| formula | space group | case | method | remark | surface energy per unit area [J/m^2] |
|---|---|---|---|---|---|
| HfZr2TiN4 | C2/m | (010) surface, 7.9 Å film | PET-MAD-S 1.6 (machine-learned potential) | - | 2.82 |
| NbNi3 | P63/mmc | (10-10) surface, 8.8 Å film | r²SCAN | - | 2.41 |
| Mg3TiNi4 | P4/mmm | (110) surface, 10.5 Å film | HISS | doubtful: it includes the strain energy of another functional's geometry | 1.50 |
| MoPt3Ni3 | P63/m | (0001) surface, 4.3 Å film | SevenNet-l3i5 (machine-learned potential) | - | 1.47 |
| nickel sulfarsenide (NiAsS) | #29 | (010) face, 11.2 Å film | HSE | doubtful: it includes the strain energy of another functional's geometry | 0.64 |
| InTi₂N MAX phase | - | (11-20) face, 6.1 Å film | PET-OMat-S (machine-learned potential) | - | 1.78 |
| V₃Ti | #129 | (100) face, 7.5 Å film | HSE | doubtful: it includes the strain energy of another functional's geometry | 2.20 |
| Ni₂ZrSi₂ | #139 | (100) face, 11.2 Å film | vdW-DF-cx | doubtful: it includes the strain energy of another functional's geometry | 2.73 |
| RuLaSbO₆ | #149 | (11-20) face, 7.9 Å film | GGA-PBEsol | - | 1.25 |
| Sc₂SbSe | #62 | (100) face, 13.5 Å film | r²SCAN | - | 1.23 |
| InGa2As2Sb | Cm | (010) surface, 6.3 Å film | PET-OMat-S (machine-learned potential) | - | 0.48 |
| SnTi₃ | #139 | (100) face, 6.0 Å film | r2SCAN+D3(BJ) | - | 2.09 |
| ordered Cd₀.₅Hg₀.₅S | #115 | (100) face, 14.5 Å film | GGA-PBEsol | - | 0.34 |
| RuTi₂ | #139 | (100) face, 7.6 Å film | GGA-PBEsol | - | 2.76 |
| AlWNbTi | #216 | (110) face, 9.0 Å film | DFT-LDA | doubtful: it includes the strain energy of another functional's geometry | 2.54 |
| Bi₄Pt₃Te₂ | #157 | (10-10) face, 6.1 Å film | HISS | doubtful: it includes the strain energy of another functional's geometry | 0.67 |
| SrZn2InGa | Imm2 | (010) surface, 8.7 Å film | r2SCAN+D4 | - | 0.99 |
| Ca3Ag2 | P4/mbm | (101) surface, 11.4 Å film | HSE | doubtful: it includes the strain energy of another functional's geometry | 0.68 |
| K2SiH6 | P-3m1 | (11-20) surface, 7.9 Å film | GGA-PBEsol | - | 0.44 |
| CdZn4S2Se3 | Imm2 | (100) surface, 5.9 Å film | PET-OMat-S (machine-learned potential) | - | 0.35 |
| YNi2In | P63/mmc | (10-10) surface, 7.5 Å film | HSE12s | doubtful: it includes the strain energy of another functional's geometry | 1.58 |
| Pd₄RhY₅ | #123 | (110) face, 7.3 Å film | PET-OMat-S (machine-learned potential) | - | 0.96 |
| ordered Sr₁.₅Ca₀.₅Zn | #99 | (110) face, 5.4 Å film | r2SCAN+SOC | doubtful: it includes the strain energy of another functional's geometry | 0.49 |
| Ru₂MoNb₃ | #123 | (110) face, 6.7 Å film | PET-OMat-S (machine-learned potential) | - | 2.26 |